First-principles data

RPBE//rev-vdW-DF2 predicts that the reaction Si2Cl6* → 2 SiCl3* on Si-terminated tetragonal MoSi2(112) precovered with 1.8 C6H6 per nm² (1.65 nm² surface supercell) (remark: only an estimate, as no saddle converged; further bonds break past the saddle) has a saddle-point energy with respect to the gaseous reactant of 2.58 eV.

RPBE//rev-vdW-DF2 gives the reaction NH3* → NH2* + H* on Mo(110) precovered with 3.6 PF3 per nm² (1.12 nm² cell) (remark: any barrier to entering the layer is left out) a saddle-point energy with respect to the gaseous reactant of 0.10 eV.

rev-vdW-DF2 gives the reaction Sc(N(CH3)2)3* → Sc(CH3NCH2)(N(CH3)2)2* + H* on Al/Sc-terminated Al3Sc(111) precovered with 15.3 Al per nm² (2.03 nm² surface supercell) (remark: this method missed its lab check on clean surfaces' barriers; the barrier may be far too high, as the path may not begin at the reactant's lowest pose; the surface itself rearranges; only an estimate, as no saddle converged) a saddle-point energy with respect to the gaseous reactant of -3.27 eV and a TS energy shift, covered minus clean surface, gas-referenced of -1.26 eV.

RPBE//rev-vdW-DF2 gives the reaction Rh(Me-amd)(CO)2* → Rh(Me-amd)(CO)* + CO* on Rh(111) precovered with 7.6 CO per nm² (1.57 nm² cell, Me-amd: N,N'-dimethylacetamidinate) (remark: any barrier to entering the layer is left out; the top lies below the separated reactants or products) a saddle-point energy with respect to the gaseous reactant of 1.14 eV.

optB88-vdW//rev-vdW-DF2 predicts that the reaction CH3CH(CH3)OH* → CH3CH(CH2)OH* + H* on Ru(0001) precovered with 1.9 (MeCp) per nm² (1.59 nm² cell) (remark: the same calculation in rev-vdW-DF2 missed its lab check on clean surfaces' barriers; any barrier to entering the layer is left out) has a saddle-point energy with respect to the gaseous reactant of -0.03 eV.

RPBE//rev-vdW-DF2 predicts that the reaction Ir(MeCp)(cod)* → Ir(cod)* + (MeCp)* on Ir(111) precovered with 5.0 O per nm² (1.61 nm² cell, cod: 1,5-cyclooctadiene) (remark: the barrier may be too high, as the path starts above the reactants' lowest state; any barrier to entering the layer is left out; the saddle is mainly another motion than the bond's breaking) has a saddle-point energy with respect to the gaseous reactant of 2.13 eV.

RPBE//rev-vdW-DF2 predicts that Si$_2$H$_6$* → SiH$_3$SiH$_2$* + H* on CsCl-type RuSi(110), Ru/Si termination, 3.1 PF$_3$ per nm² precoverage (0.97 nm² surface supercell) has a saddle-point energy with respect to the gaseous reactant of 0.09 eV and a TS energy shift, covered minus clean surface, gas-referenced of 1.29 eV.